Computed values

- (101)-oriented alpha-cristobalite SiO$_{2}$ with 4.9 Q3 Si-OH surface sites per nm², band of the bend of CH bonded to two C and Hf (mixed with the C-C stretch of CH bonded to two C and Hf; the 3rd highest in wavenumber of 6 such; 2 modes per cell) at the reacting site after the step O-Hf(C5H5)(NMe2)2* → O-HfH(C5H5)(NMe2)* + MeN=CH2 (earlier: HfCp(NMe2)3 binds at O-H and loses NMe2 as HNMe2), computational cell 1.6 nm² in area: r2SCAN+rVV10 (remark: such values missed their lab check in r2SCAN+rVV10; the product may have lower forms) harmonic wavenumber of the band's lowest mode 1076 cm-1, harmonic wavenumber of the band's highest mode 1086 cm-1
- Si(110) with adsorbed H covering the rest of the surface, band of the rock of SiH3 bonded to Si (2 modes per cell) at the reacting site after the step Si2H6(g) → Si2H5* + H* (at two bonded surface atoms (bare Ge and bare Ge)), computational cell 1.3 nm² in area: r2SCAN+rVV10 (remark: the product may have lower forms) harmonic wavenumber of the band's lowest mode 505 cm-1, harmonic wavenumber of the band's highest mode 517 cm-1, harmonic wavenumber (as seen by a field normal to the surface) 505 cm-1, harmonic wavenumber (as seen by a field parallel to the surface) 511 cm-1